First-principles data

- adsorbate-free InP(111)A in its (2×2) phase, neutral As atom on P's site, in-plane supercell area 1.80 nm²: r2SCAN+rVV10 Bader charge of the As atom (in the second atomic layer (a fourfold site)) -0.87 e, Bader charge of the As atom (in the second atomic layer (a threefold site)) -0.58 e, net Bader charge on the As atom, fourth atomic layer -0.88 e, Bader charge of the As atom in the sixth atomic layer -0.86 e